| Formula | Space group | Theory | Mean atomic volume [Å3/atom] |
|---|---|---|---|
| C<sub>22</sub>H<sub>28</sub>N<sub>6</sub>O<sub>8</sub>Zn | No. 2 | r2SCAN+rVV10 | 8.5 |
| La6RhPd3 | P21/c | r²SCAN | 30.1 |
| AgPb<sub>5</sub>Cl<sub>12</sub> | No. 12 | r2SCAN+rVV10 | 29.4 |
| Ag<sub>2</sub>Cu<sub>3</sub>F<sub>8</sub> | No. 2 | r2SCAN+U | 13.6 |